Computed values

OH-terminated α-cristobalite SiO$_2$(101) with 4.9 single Si-OH groups per nm², band of the Ge-O stretch of OH bonded to Ge (mixed with the motion of the slab's own bonds; the lower in wavenumber of 2 such; one mode per cell) at the reacting site after the step Ge-O-H* + Hf(NMe2)4 → Ge-O-Hf(NMe2)3* + HNMe2 (earlier: GeCl4 binds at O-H and loses Cl as HCl, then H2O replaces the grafted group's Cl with OH, releasing HCl (three times)), cell covering 1.6 square nanometres
functional: r2SCAN+rVV10
remark: the product may have lower forms; less sure, as it couples to atoms that were held
band composition (share of the assigned motion): 57 %